An In atom (bonded to 5 O; 3.21 Å from the defect) at interstitial H (charge -1; as a hydroxyl; nearest metals Ga at 2.5 Å, Ga at 2.7 Å, In at 2.7 Å, Zn at 2.7 Å and Ga at 2.8 Å) in amorphous InGaZnO4 was studied in LAK on r2SCAN geometries (remark: such values missed their lab check, which had only other elements; a learned potential made the glass; it may ionize in a larger cell; metals trap two of the electrons, and in HSE06 such forms are almost never as stable as charge +1; includes a lasting rearrangement of the glass), where its QCC C_Q for In-115 equals 255 MHz.